Computed values

1. cubic SrMgNiH₄ [P2₁3, #198]: r²SCAN + spin-orbit coupling VB spin splitting 10 meV, conduction-band spin splitting 0.00 meV
2. monoclinic K₃Pm₂TbSe₆ [C2/m, #12]: r²SCAN+rVV10 hole effective mass along the b axis 0.52 m0, mh* (∥ a) 0.52 m0, out-of-plane hole effective mass (⊥ ab) 2.8 m0
3. orthorhombic Y₂NiTe [Cmcm, #63]: r²SCAN density of states at the Fermi level 0.59 per eV per atom
4. tetragonal MgTa₄Ir₅ [P4/mmm, #123]: r²SCAN PDOS(EF) of tantalum 5d orbitals per eV per atom of Ta 1.07, PDOS(EF) of iridium 5d orbitals per eV per atom of Ir 0.46
5. cubic Ba₄HfP₄ [P4̄3n, #218]: r²SCAN+rVV10 elastic stiffness constant C11 75.3 GPa, elastic stiffness constant C12 29.5 GPa, elastic stiffness constant C44 16.7 GPa
6. NbCo2Zn [Fm-3m]: r²SCAN number of 4d electrons per niobium atom in filled states 4.6, centroid of the occupied Nb 4d PDOS (EF = 0) -3.01 eV, number of 3d electrons per cobalt atom in filled states 7.8, centroid of the occupied Co 3d PDOS (EF = 0) -2.52 eV, number of 3d electrons per zinc atom in filled states 9.9, centroid of the occupied Zn 3d PDOS (EF = 0) -7.38 eV
7. monoclinic Hf₄NiAuP₂ [Pm, #6]: r²SCAN number of 3p electrons per phosphorus atom in filled states 3.8, centroid of the occupied P 3p PDOS (EF = 0) -4.63 eV
8. tetragonal BaAgSF [P4/nmm, #129]: r²SCAN average Bader charge of Ag 0.31 e, average Bader charge of Ba 1.60 e, average Bader charge of S -1.06 e, average Bader charge of F -0.85 e
9. HfZr2Sn2 [P4/mbm]: r²SCAN average interband ε₂ between 800 and 2500 nm 28
10. hexagonal NaMo₃S₃ [P6₃/m, #176]: r²SCAN perceptual lightness L* 68, CIELAB red-green coordinate a* 0.00, CIE b* -8, C* 8
11. ZrPt9Sb2 [P4/mmm]: r²SCAN magnitude of the Sb quadrupole coupling constant 22.3 MHz, highest Sb NQR frequency 6.68 MHz
12. orthorhombic Ca₄BiSbS [Cmcm, #63]: r²SCAN+rVV10 electron effective mass for density of states calculations 0.41 m0, CB effective density of states at 300 K 6.7e+18 cm^-3, CB1–CB2 separation 0.05 eV, effective hole mass 0.39 m0, DOS effective mass m*_DOS (holes) 0.47 m0, effective DOS Nv (T = 300 K) 8.2e+18 cm^-3